CaO₃(100) surface (Aea2, orthorhombic) by r2SCAN => E_vac − E_VBM 4.9 eV
SrTiSi3O9 (P-6c2), (11-20) surface by r2SCAN => E_vac − E_VBM 7.3 eV
AgCdGaTe3 (Cm), (010) surface by r2SCAN => E_vac − E_VBM 5.3 eV
Sr2Bi2Te5 (P-3m1), (0001) surface by r²SCAN+rVV10 => E_vac − E_VBM 6.0 eV